| compound | space group | functional | Debye temperature from elastic constants [K] |
|---|---|---|---|
| Ga2CuAgTe2Se2 | C2, no. 5 | B3LYP | 222.0 |
| Bi4InAl3Rb4H4 | P3m1, no. 156 | MACE-MPA-0 (machine-learned potential) | 147.6 |